crystal, symmetry, case, theory, result, experimental value
Ni₂InCuSn₄, #164, with the lattice vectors of Ni₂PdCuSn₄, SevenNet-l3i5 (machine-learned potential), GH 22.03 GPa; E_Hill 62.23 GPa; elastic stiffness constant C11 141.9 GPa; elastic stiffness constant C12 109.3 GPa; elastic stiffness constant C13 106.0 GPa; elastic stiffness constant C33 138.1 GPa, -
Co₄Pd₃Ni₂, #12, -, EAM (force field), GH 53.32 GPa; E_Hill 144.8 GPa; ν (Hill average) 0.358; longitudinal sound velocity vl (polycrystalline) 4.926 km/s; polycrystalline shear wave velocity 2.319 km/s; elastic Debye temperature θD 334.7 K, -
Co₂CuSi₂, #160, -, PET-OMat-S (machine-learned potential), GH 46.20 GPa; E_Hill 127.3 GPa; elastic stiffness constant C11 336.1 GPa; elastic stiffness constant C12 184.4 GPa; elastic stiffness constant C13 92.50 GPa; elastic stiffness constant C33 224.8 GPa, -
orthorhombic perovskite MgTiO3, Pnma, -, DFT-r2SCAN, GH 117.3 GPa; E_Hill 294.6 GPa; ν (Hill average) 0.256; longitudinal sound velocity vl (polycrystalline) 9.382 km/s; polycrystalline shear wave velocity 5.376 km/s, "MgTiO3 (ilmenite structure, R-3): longitudinal speed of sound 8.38 km/s (polycrystal), transverse speed of sound 4.49 km/s (polycrystal)"